{"compound": "tetragonal BaSrTi2O6 (BST50)", "space_group": "P4mm", "system": "+1.5% biaxial strain in the (001) plane", "method": "rSCAN", "energy relative to the unstrained structure [meV per atom]": 5.272, "mean biaxial stress (tension positive) [GPa]": 4.894}
{"compound": "hexagonal CrAl5", "space_group": "P6_322", "system": "-0.75% biaxial strain in the (0001) plane", "method": "PBE", "cell length a [angstrom]": 4.793, "lattice parameter c [angstrom]": 8.786, "volumetric mass density [g/cc]": 3.551, "mean nearest-neighbour (NN) spacing [angstrom]": 2.711, "minimum first-shell distance around Cr [angstrom]": 2.706, "longest center-to-vertex distance in the Cr coordination polyhedron [angstrom]": 2.767}